Task: estimate the r2SCAN+rVV10 result for the reaction AlEt3 → AlEt2* + Et* (dissociative adsorption) on Si(100) p(2×2) with buckled dimers and no adsorbates (1.18 nm² cell) (remark: its k-points omit Γ, so the gap may be too wide).
Answer: computed E_gap (thin slab, incl. surface states, before reaction) 0.44 eV and computed electronic gap of the thin slab model with its surface states after reaction and before any product desorbs 0.64 eV

Task: estimate the HSE06-D3(BJ)//r2SCAN+rVV10 result for the etch step (*O)SiF2(CH3) + HF(g) + H2O(g) → *OH + H2O(g) + SiF3(CH3)(g) (HF breaking the last Si-O back bond, with H2O as the proton's relay) on OH-terminated SiO2(101) (α-cristobalite, single silanols, 4.9 OH nm⁻²) (1.63 nm² cell).
Answer: computed electronic gap of the starting thin slab model, counting surface states 7.76 eV, highest occupied level of the slab relative to the vacuum level before reaction -9.05 eV, position of the slab's lowest empty level prior to reaction, with the vacuum level set to zero -1.29 eV, computed thin-slab band gap including surface states at the transition state 7.64 eV, computed E_LUMO − E_HOMO of the reacted thin slab (surface states counted, any gas product removed) 7.62 eV and E_HOMO − E_vac of the slab (after the step, any gaseous product desorbed) -9.01 eV